DFT results

At the HSE06 level, LiSrCuCl6 (P312, no. 149) shows a V/N of 24.3 Å³ per atom.
At the PET-OMat-S (machine-learned potential) level, ScBr2I (P6_3/mmc, no. 194) shows a formation energy of -1.27 eV per atom.